Relaxed structures from a DFT study of a Si vacancy near the interface of HfSiO4 on Si(001)

They can include metastable forms and reference structures, such as a clean host or a free molecule. Learned potentials proposed many of the starting structures, and made any amorphous part.

A periodic cell (H8Hf38O176Si245, charge -1, net moment 1 μB), relaxed in HSE06:
467
Lattice="10.8885 10.8885 0 -10.8885 10.8885 0 -1.2979 0.0441 32.6726" pbc="T T T"
O 1.181 3.944 0.119
O 3.587 6.825 0.11
O 1.177 14.837 0.124
O 3.583 17.718 0.106
O -1.647 12.322 0.181
O 9.245 12.322 0.177
Si 0.235 5.235 0.492
Si 4.816 5.777 0.46
Si -5.277 10.259 0.477
Si 5.615 10.251 0.477
Si 0.231 16.128 0.496
Si 4.81 16.671 0.465
Si 8.103 13.395 0.649
Si 2.542 7.933 0.75
Si -3.478 8.671 0.675
Si 7.416 8.665 0.671
Si -0.545 11.244 0.734
Si 10.348 11.239 0.719
Si -2.788 13.397 0.653
Si 2.537 18.828 0.744
Si 2.264 2.895 0.786
Si 2.252 13.788 0.806
Si -1.578 4.193 1.758
Si -4.461 6.889 1.832
Si 6.434 6.881 1.827
Si -4.416 12.143 1.789
Si 6.477 12.141 1.785
Si -1.581 15.082 1.764
Si 3.833 4.161 1.931
Si -7.06 9.54 1.882
Si 3.832 9.534 1.885
Si -1.72 9.59 1.929
Si 9.177 9.588 1.919
Si 3.828 15.058 1.94
Si 1.03 1.421 2.079
Si 1.092 6.74 2.087
Si 1.013 12.32 2.105
Si 1.091 17.636 2.087
Si -3.016 5.502 3.12
Si -3.016 16.387 3.129
Si -5.709 13.583 3.184
Si 5.184 13.586 3.177
Si -0.324 2.858 3.318
Si -5.786 8.169 3.321
Si -0.345 8.186 3.255
Si 5.112 8.158 3.318
Si -8.432 10.894 3.266
Si -3.057 10.937 3.32
Si 2.456 10.894 3.265
Si 7.845 10.934 3.31
Si -0.344 13.76 3.346
Si -0.342 19.081 3.259
Si 2.494 5.439 3.413
Si 2.491 16.343 3.421
Si -4.343 14.982 4.532
Si 6.553 14.987 4.526
Si -1.711 6.829 4.595
Si 1.066 9.534 4.601
Si 6.494 9.545 4.647
Si -7.098 12.288 4.612
Si 3.799 12.287 4.601
Si 9.212 12.33 4.635
Si -1.707 17.721 4.596
Si 1.067 20.432 4.608
Si 1.069 4.113 4.712
Si 3.808 6.832 4.732
Si -4.415 9.557 4.662
Si -1.707 12.336 4.657
Si 1.062 15.024 4.725
Si 3.798 17.744 4.742
Si -0.293 10.937 5.942
Si 2.426 2.72 6.02
Si -0.326 5.498 5.991
Si -3.04 8.186 5.988
Si 2.407 8.205 6.018
Si 7.861 8.183 5.996
Si -5.774 10.934 6.015
Si 5.141 10.928 5.985
Si 10.602 10.94 5.958
Si 2.434 13.617 6.001
Si -3.064 13.67 6.026
Si 7.868 13.675 5.989
Si -5.686 16.317 5.98
Si 5.204 16.334 5.965
Si -0.324 16.417 6.015
Si 2.402 19.118 6.043
Si -1.657 9.573 7.3
Si 9.247 9.563 7.316
Si 6.516 12.29 7.328
Si -7.083 14.986 7.342
Si 3.81 14.998 7.318
Si 1.056 1.377 7.384
Si -1.653 4.122 7.37
Si -4.375 6.819 7.366
Si 1.04 6.841 7.351
Si -7.139 9.602 7.411
Si 3.781 9.572 7.357
Si -4.449 12.307 7.395
Si 1.066 12.258 7.351
Si -1.666 15.021 7.36
Si -4.365 17.696 7.363
Si 1.03 17.781 7.394
Si -0.299 2.75 8.745
Si -3.009 5.478 8.733
Si 2.43 5.466 8.674
Si -5.754 8.198 8.712
Si -0.305 8.224 8.68
Si 5.147 8.189 8.7
Si -3.03 10.919 8.666
Si 2.428 10.92 8.729
Si 7.891 10.919 8.67
Si -0.294 13.641 8.698
Si 5.165 13.65 8.681
Si -3.011 16.356 8.745
Si 2.436 16.375 8.66
Si -8.505 10.942 8.81
Si -5.832 13.638 8.805
Si -0.296 19.17 8.77
Si 3.77 6.828 10.047
Si -1.654 6.881 10.049
Si 6.543 9.551 10.034
Si -1.683 12.273 10.034
Si 3.826 12.295 10.04
Si 1.1 15.011 10.027
Si -1.653 1.342 10.084
Si -4.385 4.106 10.071
Si 1.109 4.117 10.074
Si -7.132 6.84 10.062
Si 1.063 9.539 10.064
Si -4.38 9.575 10.054
Si -4.399 14.993 10.09
Si -1.646 17.752 10.065
Si -9.892 9.666 10.22
Si -7.253 12.342 10.24
Si -0.261 5.519 11.349
Si -3.032 2.711 11.401
Si -5.747 5.483 11.41
Si -8.488 8.197 11.44
Si -3.017 8.209 11.427
Si 2.426 8.18 11.434
Si -5.748 10.948 11.407
Si -0.321 10.907 11.375
Si 5.196 10.932 11.382
Si -3.049 13.597 11.428
Si 2.494 13.679 11.384
Si -5.754 16.379 11.421
Si -0.255 16.384 11.375
Si -3.005 19.089 11.434
Si -0.274 0.235 11.669
Si 2.233 2.809 11.719
Si -1.484 3.988 12.61
Si 1.102 12.279 12.621
Si -7.038 9.526 12.727
Si 3.842 9.57 12.711
Si -1.647 15.014 12.659
Si -4.322 6.769 12.762
Si 1.087 6.803 12.812
Si -1.657 9.568 12.793
Si 6.519 12.236 12.833
Si -4.412 12.251 12.849
Si -7.067 15.049 12.838
Si 3.842 15.009 12.821
Si -4.397 17.736 12.769
Si 1.074 17.696 12.824
Si -1.658 20.467 12.783
Si 0.203 2.393 13.32
Si -0.236 13.651 13.916
Si -2.901 5.308 14
Si -8.438 10.906 13.979
Si 2.454 10.949 13.986
Si -3.037 16.3 14.04
Si -5.675 8.195 14.131
Si -0.303 8.18 14.132
Si 5.184 8.273 14.146
Si -0.326 19.068 14.142
Si 2.483 5.492 14.225
Si -3.042 10.864 14.201
Si 7.896 10.883 14.218
Si 5.179 13.624 14.212
Si -5.741 13.652 14.233
Si 2.482 16.361 14.194
Si -1.324 1.473 14.997
Si 1.049 3.884 15.169
Si -1.58 12.341 15.277
Si -1.739 6.794 15.395
Si -9.71 9.534 15.366
Si 1.16 9.577 15.362
Si 1.06 14.927 15.395
Si -1.791 17.72 15.418
Si -4.192 4.01 15.513
Si -6.981 6.831 15.538
Si 3.87 6.898 15.542
Si -7.214 12.258 15.464
Si 3.683 12.284 15.487
Si -4.284 14.969 15.566
Si -4.345 9.463 15.664
Si 6.549 9.518 15.688
Si -0.406 5.221 16.453
Si -10.991 11.09 16.506
Si -2.357 2.899 16.629
Si -0.122 11.088 16.566
Si -0.495 16.189 16.559
Si -5.186 5.81 16.662
Si -5.253 16.781 16.696
Si -3.514 7.507 16.844
Si -8.119 8.501 16.791
Si 2.747 8.55 16.789
Si -5.981 10.774 16.79
Si 4.904 10.802 16.814
Si -8.884 13.329 16.804
Si -2.529 13.862 16.783
Si 2.015 13.334 16.862
Si -3.55 18.444 16.872
O -1.452 4.17 17.156
O -1.514 15.086 17.226
O -9.967 12.14 17.313
O 0.91 12.157 17.331
O -7.031 9.633 17.503
O 3.837 9.668 17.524
H -0.957 21.283 17.499
O 0.433 6.041 17.59
H -0.89 10.336 17.588
O 0.326 17.054 17.659
O -2.488 1.942 17.922
H -5.554 5.446 18.053
O -5.518 11.685 18.083
O 5.357 11.725 18.1
O -2.681 12.95 18.096
H -5.628 16.425 18.086
O 2.059 8.212 18.236
O -8.776 8.181 18.26
O -8.538 13.875 18.292
O 2.362 13.863 18.35
O -3.223 7.517 18.461
O -3.24 18.425 18.486
Hf 0.599 7.095 19.202
Hf 0.611 18.042 19.283
O -7.716 11.531 19.588
O 3.161 11.544 19.62
Si -6.085 11.883 19.577
Si 4.79 11.896 19.597
O -0.93 8.523 19.727
O -0.948 19.432 19.749
Hf -2.028 1.693 19.848
Hf -7.67 9.409 19.844
Hf 3.199 9.421 19.847
O -11.185 11.312 19.787
O -0.324 11.323 19.812
O -1.071 5.857 19.939
Hf -2.047 12.609 19.941
Hf -9.349 12.983 19.906
O 4.148 7.733 20.037
Hf 1.529 12.989 19.968
O -1.06 16.767 20.004
O -0.105 3.236 20.101
O -6.718 7.729 20.071
O -0.112 14.138 20.149
O 7.514 11.277 20.244
O -5.786 13.333 20.2
O 5.098 13.338 20.228
O -6.541 15.94 20.239
O -2.552 3.6 20.336
O 1.955 6.247 20.269
Hf -2.624 7.282 20.326
O -9.592 9.206 20.301
O 1.298 9.24 20.311
O -3.378 11.278 20.29
O 4.354 15.938 20.254
O 1.967 17.132 20.308
Hf -2.625 18.177 20.342
O -5.677 10.534 20.45
Si -0.211 9.82 20.466
O 5.21 10.541 20.451
O -2.552 14.525 20.451
Si -0.201 20.717 20.471
Si -1.175 4.359 20.648
Si 3.519 6.378 20.695
Si -1.163 15.273 20.718
Si 3.531 17.263 20.723
O -8.173 14.051 21.032
Si -6.636 14.505 20.978
Si 4.25 14.51 21.002
O 2.712 14.062 21.078
O -3.285 8.976 21.236
O 7.61 8.991 21.245
Si -4.258 10.355 21.418
Si 6.638 10.367 21.398
O -3.817 6.215 21.637
O -3.824 17.12 21.649
O -9.492 11.834 21.847
O 1.38 11.837 21.875
O -1.542 1.641 22.041
O -7.702 9.764 22.032
O 3.184 9.77 22.041
O -0.617 9.886 22.025
O -0.596 20.78 22.029
O -1.56 12.535 22.099
O -0.958 4.713 22.226
O -7.259 6.594 22.3
O 3.615 6.608 22.271
O -1.581 7.346 22.304
O -0.918 15.622 22.29
O -1.592 18.249 22.34
O -5.986 14.766 22.477
O 4.904 14.765 22.499
O -5.134 9.237 22.585
O 5.751 9.247 22.583
O -3.969 11.442 22.639
O 6.929 11.464 22.605
Si -8.219 11.185 22.68
Si 2.656 11.18 22.7
O -7.065 12.25 22.914
O 3.803 12.251 22.938
Si -2.873 12.546 23.111
Si 8.042 12.561 23.059
Si -1.219 6.014 23.165
Hf -3.526 7.994 23.162
Si -1.225 16.925 23.21
Hf -3.54 18.897 23.17
O -3.512 3.119 23.309
Hf -4.315 5.032 23.305
Hf -6.746 8.204 23.317
Hf 4.134 8.206 23.306
Hf -11.064 11.285 23.262
Hf -0.196 11.261 23.281
Hf -4.327 15.929 23.305
O -3.559 13.984 23.356
O -5.133 6.962 23.87
O 5.74 6.964 23.867
O -2.615 5.892 24.023
O -8.796 7.991 24.021
O 2.089 7.984 24.011
O -2.634 16.778 24.041
O 0.071 6.15 24.105
O -9.042 10.897 24.062
O 1.83 10.88 24.076
Hf -6.319 13.576 24.183
Hf 4.542 13.587 24.199
O 0.046 17.079 24.171
O -1.988 11.87 24.338
O 8.917 11.89 24.3
O -3.021 9.112 24.644
O 7.859 9.134 24.645
Si 1.336 6.806 24.848
O -0.248 10.018 24.938
Si 1.337 17.718 24.878
O -0.235 20.933 24.927
O -5.226 12.203 25.017
O 5.668 12.224 25.005
O -5.254 4.377 25.157
O 2.432 5.663 25.214
O -6.922 9.211 25.173
O 3.953 9.207 25.166
O -5.26 15.274 25.155
O 2.424 16.564 25.236
O -7.873 14.014 25.324
O 2.993 14.022 25.34
Hf 1.719 9.425 25.703
Hf -9.157 9.451 25.698
Hf -2.036 10.31 25.788
Hf 8.862 10.337 25.768
Si 2.529 4.391 26.208
O 0.926 7.669 26.154
Si 2.516 15.29 26.226
O 0.944 18.592 26.18
Si -4.985 11.99 26.575
Si 5.902 11.996 26.562
Si -6.383 9.281 26.704
Si 4.501 9.281 26.693
O 1.078 4.272 26.941
O -3.454 11.557 26.913
O 7.435 11.57 26.899
O -1.069 1.186 26.952
O -1.071 12.059 26.964
O 1.068 15.167 26.96
O -5.264 8.174 27.084
O 5.623 8.177 27.069
O -5.843 10.743 27.081
O 5.042 10.747 27.058
Hf -5.183 4.426 27.206
O 1.185 10.639 27.186
O -9.691 10.664 27.178
Hf -5.179 15.316 27.201
O -5.252 13.389 27.301
O 5.626 13.388 27.299
O -1.917 9.178 27.414
O -7.295 15.502 27.442
O -1.91 20.088 27.394
O -7.747 9.124 27.536
O 3.14 9.116 27.53
O 3.589 15.506 27.453
O -3.27 4.721 27.742
O -3.265 15.607 27.741
Si -10.688 11.672 27.813
Si 0.199 11.657 27.823
O -9.773 12.906 28.409
O 1.118 12.895 28.411
Si -5.109 7.656 28.636
Si 5.785 7.657 28.62
O -5.707 17.035 28.647
O -5.712 6.146 28.66
Hf -2.489 11.982 28.674
Hf 8.4 11.985 28.663
Hf 0.592 4.101 28.782
Hf 0.589 14.98 28.8
O -1.326 3.211 28.878
Si -2.423 8.894 28.912
O -1.329 14.093 28.888
Si -2.417 19.788 28.888
Si -2.249 4.596 28.989
O -3.524 7.694 29.003
Si -2.251 15.481 28.992
O -3.516 18.586 28.976
O -0.931 5.605 29.075
O -7.374 11.734 29.09
O 3.514 11.722 29.091
O -0.932 16.487 29.082
O -11.483 11.185 29.174
O -0.595 11.181 29.189
O -3.048 10.27 29.475
O 7.841 10.271 29.459
O -6.002 8.564 29.605
O 4.893 8.562 29.594
Si -8.602 12.586 29.594
Si 2.289 12.578 29.597
O -5.642 14.701 29.566
O 5.248 14.7 29.565
Hf 3.678 5.043 29.718
O 1.607 5.718 29.653
Hf -7.551 9.783 29.697
Hf 3.339 9.773 29.697
Hf 3.676 15.928 29.726
O 1.604 16.599 29.667
O -1.102 8.505 29.838
O -3.718 12.965 29.781
O 7.174 12.966 29.775
O -1.098 19.392 29.818
O -9.289 8.794 29.944
O 1.596 8.792 29.945
O -8.495 14.2 29.894
O 2.396 14.191 29.899
O -3.167 4.546 30.332
O -3.171 15.435 30.333
Si -4.337 3.393 30.435
Hf 0.161 7.014 30.424
Si -4.341 14.282 30.438
Hf 0.157 17.902 30.424
O -9.34 11.57 30.626
O 1.553 11.568 30.636
Hf -10.718 10.106 30.752
Hf 0.172 10.106 30.768
O 3.953 5.392 31.608
O -7.054 10.265 31.597
O 3.836 10.251 31.596
O 3.951 16.277 31.617
O -0.95 6.097 31.753
O -0.956 16.989 31.756
H -4.347 8.311 31.981
H 6.543 8.306 31.976
O -4.765 14.072 31.973
O 6.127 14.07 31.969
O 0.403 8.424 32.075
O -11.938 10.79 32.076
O -1.039 10.793 32.1
O 0.397 19.316 32.069
H -9.232 13.133 32.353
H 1.643 13.119 32.383

A periodic cell (H8Hf38O176Si245, charge -2), relaxed in HSE06:
467
Lattice="10.8885 10.8885 0 -10.8885 10.8885 0 -1.2979 0.0441 32.6726" pbc="T T T"
O 1.181 3.951 0.12
O 3.586 6.831 0.108
O 1.178 14.845 0.12
O 3.58 17.724 0.101
O -1.647 12.328 0.178
O 9.245 12.327 0.177
Si 0.233 5.242 0.495
Si 4.815 5.783 0.46
Si -5.278 10.264 0.476
Si 5.613 10.257 0.477
Si 0.23 16.135 0.497
Si 4.808 16.678 0.463
Si -3.479 8.678 0.676
Si 7.415 8.672 0.672
Si 10.348 11.244 0.72
Si -0.546 11.251 0.734
Si -2.788 13.402 0.654
Si 8.103 13.4 0.651
Si 2.537 18.833 0.745
Si 2.263 2.902 0.789
Si 2.541 7.938 0.751
Si 2.252 13.797 0.805
Si -1.58 4.199 1.76
Si -4.463 6.896 1.831
Si 6.433 6.887 1.827
Si -4.416 12.15 1.79
Si 6.475 12.147 1.786
Si -1.582 15.089 1.765
Si 3.832 4.168 1.933
Si -7.061 9.546 1.881
Si 3.83 9.542 1.886
Si -1.72 9.598 1.93
Si 9.176 9.594 1.92
Si 3.826 15.066 1.94
Si 1.029 1.427 2.08
Si 1.09 6.748 2.089
Si 1.012 12.329 2.103
Si 1.091 17.642 2.088
Si -3.018 5.51 3.122
Si -3.016 16.394 3.13
Si -5.709 13.59 3.186
Si 5.182 13.594 3.179
Si -0.325 2.865 3.32
Si -5.787 8.176 3.322
Si -0.346 8.195 3.258
Si 5.111 8.165 3.318
Si -8.432 10.901 3.268
Si -3.056 10.944 3.323
Si 2.452 10.904 3.265
Si 7.843 10.941 3.311
Si -0.344 13.768 3.348
Si -0.342 19.087 3.261
Si 2.494 5.448 3.415
Si 2.49 16.35 3.424
Si -4.341 14.989 4.535
Si 6.548 14.996 4.528
Si -1.714 6.839 4.597
Si 1.063 9.546 4.604
Si 6.492 9.553 4.649
Si -7.098 12.295 4.613
Si 3.793 12.297 4.602
Si 9.209 12.338 4.637
Si -1.707 17.728 4.599
Si 1.066 20.439 4.611
Si 1.067 4.121 4.714
Si 3.808 6.841 4.734
Si -4.416 9.564 4.664
Si -1.705 12.344 4.66
Si 1.061 15.033 4.73
Si 3.797 17.751 4.746
Si -0.287 0.06 5.959
Si 2.426 2.728 6.021
Si -3.024 2.797 5.989
Si -0.329 5.509 5.99
Si -3.043 8.194 5.995
Si 2.406 8.217 6.017
Si 7.86 8.19 5.998
Si -5.774 10.941 6.018
Si -0.296 10.945 5.952
Si 5.133 10.936 5.983
Si 2.431 13.628 6.009
Si -3.061 13.678 6.029
Si -5.685 16.325 5.981
Si 5.202 16.344 5.972
Si -0.323 16.429 6.022
Si 2.402 19.127 6.047
Si 3.806 4.106 7.342
Si 1.038 6.856 7.348
Si -1.662 9.58 7.312
Si 9.245 9.573 7.318
Si 6.504 12.301 7.322
Si 3.805 15.013 7.329
Si 1.054 1.386 7.385
Si -1.657 4.134 7.369
Si -4.377 6.828 7.376
Si -7.138 9.61 7.414
Si 3.782 9.579 7.362
Si -4.445 12.315 7.396
Si 1.066 12.267 7.361
Si -1.664 15.029 7.366
Si -4.364 17.703 7.367
Si 1.029 17.796 7.404
Si -0.304 2.764 8.739
Si -3.011 5.486 8.741
Si 2.427 5.48 8.665
Si -5.757 8.209 8.722
Si -0.309 8.226 8.688
Si 5.149 8.194 8.707
Si -3.039 10.925 8.681
Si 2.429 10.925 8.737
Si 7.876 10.929 8.657
Si -0.294 13.651 8.709
Si 5.163 13.663 8.686
Si 2.436 16.396 8.677
Si -8.501 10.954 8.809
Si -5.827 13.645 8.802
Si -3.008 16.366 8.752
Si -0.295 19.191 8.781
Si 3.771 6.828 10.049
Si 6.546 9.557 10.037
Si -1.685 12.279 10.042
Si 3.83 12.302 10.047
Si 1.101 15.025 10.038
Si -1.686 1.364 10.061
Si -4.39 4.117 10.081
Si 1.107 4.138 10.061
Si -7.139 6.868 10.086
Si -1.651 6.88 10.063
Si 1.063 9.54 10.07
Si -4.393 9.585 10.076
Si -4.396 14.999 10.093
Si -1.642 17.763 10.072
Si -9.886 9.69 10.232
Si -7.242 12.35 10.234
Si -3.025 2.739 11.411
Si -5.746 5.5 11.417
Si -0.276 5.499 11.365
Si -3.021 8.21 11.43
Si 2.425 8.175 11.439
Si -5.773 10.945 11.437
Si -0.322 10.909 11.38
Si 5.204 10.938 11.39
Si -3.052 13.601 11.439
Si 2.497 13.688 11.389
Si -5.758 16.374 11.429
Si -0.25 16.402 11.391
Si -2.997 19.101 11.444
Si -8.48 8.239 11.475
Si -0.312 0.27 11.633
Si 2.226 2.813 11.676
Si 1.103 12.284 12.622
Si -1.418 3.917 12.652
Si 3.844 9.571 12.709
Si -1.647 15.023 12.662
Si -4.322 6.778 12.778
Si 1.087 6.789 12.812
Si -7.113 9.614 12.813
Si -1.658 9.567 12.797
Si 6.536 12.242 12.837
Si -7.075 15.032 12.838
Si 3.846 15.018 12.825
Si -4.395 17.74 12.768
Si 1.077 17.722 12.84
Si -1.648 20.482 12.797
Si -4.42 12.255 12.858
Si 0.327 2.178 13.256
Si -8.609 11.089 13.922
Si -0.235 13.656 13.917
Si -2.876 5.289 13.966
Si 2.456 10.952 13.985
Si -3.034 16.31 14.045
Si -5.693 8.223 14.12
Si -0.3 8.173 14.129
Si 5.183 8.273 14.146
Si 2.476 5.471 14.229
Si -3.047 10.862 14.206
Si 7.912 10.89 14.239
Si 5.189 13.627 14.21
Si 2.49 16.374 14.199
Si -0.297 19.11 14.176
Si -5.761 13.635 14.253
Si -1.264 1.442 14.999
Si 1.068 3.821 15.141
Si -1.579 12.342 15.274
Si -1.72 6.766 15.383
Si -9.647 9.57 15.387
Si 1.16 9.577 15.358
Si 1.065 14.934 15.392
Si -1.781 17.737 15.415
Si -4.163 4.003 15.495
Si -6.957 6.831 15.542
Si 3.869 6.889 15.533
Si -7.219 12.211 15.478
Si 3.688 12.287 15.483
Si -4.288 14.969 15.559
Si -4.341 9.449 15.671
Si 6.55 9.516 15.685
Si -0.374 5.184 16.423
Si -2.326 2.882 16.603
Si -10.952 11.084 16.557
Si -0.118 11.092 16.564
Si -0.495 16.194 16.555
Si -5.16 5.795 16.65
Si -5.251 16.782 16.694
Si -3.492 7.491 16.831
Si -8.1 8.49 16.793
Si 2.749 8.545 16.778
Si -5.965 10.769 16.803
Si 4.905 10.799 16.809
Si -8.844 13.331 16.816
Si -2.53 13.867 16.776
Si 2.019 13.337 16.856
Si -3.548 18.443 16.869
O -1.432 4.155 17.145
O -1.515 15.092 17.221
O 0.914 12.16 17.336
O -9.952 12.165 17.384
O -7.011 9.619 17.538
O 3.834 9.666 17.526
H -0.924 21.285 17.55
O 0.451 6.012 17.575
H -0.885 10.34 17.586
O 0.327 17.048 17.664
O -2.475 1.935 17.91
H -5.529 5.432 18.043
O -5.494 11.675 18.1
O 5.358 11.721 18.098
O -2.676 12.957 18.095
H -5.626 16.429 18.085
O 2.061 8.205 18.229
O -8.745 8.151 18.271
O -8.498 13.895 18.305
O 2.368 13.865 18.348
O -3.208 7.506 18.455
O -3.239 18.424 18.487
Hf 0.6 7.073 19.176
Hf 0.621 18.039 19.281
O -7.708 11.523 19.59
O 3.163 11.54 19.617
Si -6.079 11.877 19.582
Si 4.792 11.891 19.593
O -0.919 8.514 19.719
Hf -2.025 1.69 19.832
Hf -7.659 9.395 19.811
Hf 3.201 9.413 19.824
O -11.187 11.308 19.794
O -0.322 11.321 19.808
O -0.941 19.423 19.754
O -1.069 5.848 19.93
Hf -2.045 12.609 19.934
Hf -9.349 12.967 19.864
O 4.146 7.725 20.038
Hf 1.528 12.98 19.953
O -1.059 16.762 20.006
O -0.107 3.224 20.086
O -6.713 7.722 20.108
O -0.111 14.133 20.147
O 7.517 11.274 20.238
O -5.783 13.326 20.211
O 5.099 13.332 20.227
O -6.549 15.932 20.241
O -2.551 3.593 20.335
O 1.95 6.242 20.264
Hf -2.616 7.277 20.315
O -9.583 9.21 20.286
O 1.308 9.252 20.303
O -3.369 11.273 20.291
O 4.348 15.933 20.259
O 1.962 17.128 20.327
Hf -2.619 18.174 20.335
O 5.213 10.536 20.446
Si -0.205 9.815 20.456
O -5.671 10.528 20.457
O -2.55 14.521 20.456
Si -0.193 20.712 20.47
Si -1.171 4.349 20.639
Si 3.513 6.371 20.693
Si -1.16 15.269 20.718
Si 3.526 17.254 20.741
O -8.182 14.03 21.025
Si -6.651 14.494 20.975
Si 4.246 14.501 20.999
O 2.71 14.049 21.073
O -3.281 8.969 21.23
O 7.612 8.986 21.242
Si -4.252 10.349 21.414
Si 6.642 10.363 21.39
O -3.813 6.208 21.633
O -3.824 17.115 21.646
O -9.495 11.824 21.845
O 1.379 11.832 21.873
O -1.54 1.635 22.04
O -7.699 9.754 22.035
O 3.187 9.765 22.04
O -0.615 9.879 22.017
O -0.588 20.768 22.029
O -1.556 12.531 22.099
O -0.95 4.705 22.217
O -7.264 6.572 22.322
O 3.607 6.604 22.27
O -1.577 7.338 22.302
O -0.914 15.616 22.291
O -1.594 18.244 22.344
O -5.997 14.762 22.477
O 4.901 14.757 22.497
O -5.126 9.23 22.587
O 5.752 9.241 22.579
O -3.965 11.434 22.638
O 6.929 11.458 22.6
Si -8.221 11.175 22.673
Si 2.656 11.173 22.695
O -7.067 12.241 22.917
O 3.801 12.245 22.94
Si -2.872 12.543 23.107
Si 8.042 12.556 23.053
Si -1.216 6.004 23.158
Hf -3.523 7.986 23.155
Si -1.228 16.918 23.212
Hf -3.542 18.892 23.164
O -3.517 3.112 23.305
Hf -4.316 5.03 23.293
Hf -6.75 8.203 23.305
Hf 4.13 8.205 23.296
Hf -11.062 11.283 23.251
Hf -0.196 11.256 23.27
O -3.561 13.98 23.348
Hf -4.331 15.925 23.293
O -5.128 6.955 23.864
O 5.737 6.958 23.86
O -2.611 5.877 24.016
O -8.802 7.99 24.018
O 2.084 7.982 24.008
O -2.637 16.766 24.04
O 0.071 6.141 24.105
O -9.041 10.892 24.06
O 1.829 10.874 24.073
Hf -6.325 13.572 24.176
Hf 4.544 13.582 24.195
O 0.041 17.074 24.177
O -1.989 11.866 24.337
O 8.913 11.886 24.298
O -3.015 9.101 24.642
O 7.859 9.125 24.644
Si 1.334 6.803 24.845
O -0.248 10.014 24.934
Si 1.334 17.716 24.877
O -0.235 20.931 24.925
O -5.22 12.207 25.013
O 5.669 12.219 25.004
O -5.254 4.373 25.157
O 2.433 5.663 25.213
O -6.922 9.201 25.169
O 3.952 9.202 25.163
O -5.262 15.27 25.154
O 2.422 16.564 25.236
O -7.875 14.012 25.323
O 2.996 14.021 25.338
Hf 1.716 9.422 25.696
Hf -9.161 9.451 25.689
Hf -2.036 10.305 25.78
Hf 8.861 10.333 25.759
Si 2.529 4.39 26.206
O 0.923 7.665 26.151
Si 2.517 15.288 26.223
O 0.943 18.591 26.179
Si -4.984 11.99 26.57
Si 5.902 11.993 26.561
Si -6.384 9.279 26.699
Si 4.499 9.278 26.689
O 1.079 4.272 26.941
O -3.456 11.55 26.911
O 7.435 11.566 26.899
O -1.068 1.186 26.95
O -1.072 12.06 26.962
O 1.07 15.164 26.959
O -5.26 8.178 27.083
O 5.623 8.176 27.067
O -5.85 10.746 27.071
O 5.039 10.745 27.056
Hf -5.182 4.423 27.199
O 1.185 10.639 27.182
O -9.687 10.666 27.174
Hf -5.179 15.313 27.192
O -5.247 13.387 27.302
O 5.628 13.385 27.3
O -1.914 9.178 27.413
O -7.294 15.501 27.44
O -1.909 20.089 27.392
O -7.745 9.121 27.536
O 3.14 9.113 27.53
O 3.59 15.504 27.451
O -3.269 4.721 27.739
O -3.265 15.608 27.737
Si -10.687 11.671 27.809
Si 0.199 11.656 27.82
O -9.774 12.906 28.409
O 1.116 12.894 28.41
Si -5.107 7.656 28.634
Si 5.786 7.656 28.617
O -5.705 17.034 28.645
O -5.712 6.146 28.656
Hf -2.489 11.98 28.669
Hf 8.401 11.984 28.659
Hf 0.593 4.102 28.781
Hf 0.589 14.981 28.798
O -1.325 3.212 28.877
Si -2.421 8.894 28.909
O -1.329 14.094 28.885
Si -2.416 19.789 28.885
Si -2.249 4.596 28.986
O -3.521 7.693 29
Si -2.251 15.481 28.988
O -3.515 18.586 28.973
O -0.931 5.606 29.074
O -7.377 11.733 29.091
O 3.51 11.722 29.091
O -0.932 16.488 29.08
O -11.481 11.183 29.17
O -0.595 11.179 29.186
O -3.048 10.269 29.472
O 7.842 10.271 29.458
O -5.999 8.563 29.606
O 4.895 8.56 29.593
Si -8.604 12.587 29.595
Si 2.286 12.578 29.598
O -5.643 14.699 29.568
O 5.247 14.699 29.566
Hf 3.68 5.043 29.716
O 1.607 5.719 29.653
Hf -7.549 9.781 29.694
Hf 3.341 9.772 29.695
Hf 3.677 15.929 29.724
O 1.604 16.601 29.665
O -1.101 8.505 29.838
O -3.715 12.964 29.781
O 7.177 12.966 29.773
O -1.097 19.393 29.816
O -9.289 8.798 29.944
O 1.597 8.796 29.945
O -8.495 14.201 29.892
O 2.395 14.193 29.897
O -3.167 4.546 30.329
O -3.171 15.435 30.329
Si -4.336 3.393 30.434
Hf 0.162 7.016 30.426
Si -4.34 14.282 30.438
Hf 0.158 17.904 30.425
O -9.345 11.578 30.631
O 1.548 11.574 30.639
Hf -10.719 10.11 30.754
Hf 0.171 10.109 30.769
O 3.95 5.397 31.607
O -7.054 10.267 31.594
O 3.836 10.254 31.594
O 3.949 16.282 31.614
O -0.951 6.101 31.753
O -0.958 16.995 31.755
H -4.347 8.319 31.982
H 6.542 8.316 31.976
O -4.763 14.076 31.973
O 6.128 14.072 31.968
O 0.402 8.428 32.074
O -11.941 10.795 32.074
O -1.041 10.797 32.099
O 0.395 19.321 32.069
H -9.232 13.141 32.356
H 1.644 13.13 32.381
